First-principles data

* Ta3MoS6Se2 [Imm2], Nb substituting for Ta (next to 4 S and 2 Se), 1 in 6: optB88-vdW DOS near EF (about ±0.4 eV) 0.556 states/eV per atom
* monoclinic Ba₄PtAg₂ [C2/m]: HSE12s theoretical energy band gap 0.00 eV
* monoclinic Al₅In₃Sb₄As₄ [Cm]: HSE06 hybrid DFT atomic volume 28.7 Å³ per atom
* orthorhombic Rb₂KOCl [Cmcm], neutral point defect Liᵢ, supercell size: 30 atoms, reference: pure elements: SOGGA (remark: doubtful: it includes the strain energy of another functional's geometry) energy of formation 0.19 eV
* tetragonal RuPtCoAl₃ [P4mm]: DFT (PBEsol) DOS near EF (about ±0.4 eV) 0.380 states/eV per atom, spin polarization around the Fermi energy 0.68 %, largest local spin magnetic moment μ_spin 0.301 μ_B
* rhombohedral In₂Ga₂BAs₅(112̄0) slab [R3m], 4.0 Å thick: r2SCAN meta-GGA ionization energy 5.50 eV
* orthorhombic Ni₂B(0 0 1) slab [Pnma], 9.3 Å thick: EV93 DOS near EF (about ±0.2 eV) 0.577 states/eV per atom
* orthorhombic WMoSSe₃ [Pmc2₁], 2D form, layer count 2: HSE06+D3 (remark: doubtful) electron affinity (EA) 4.03 eV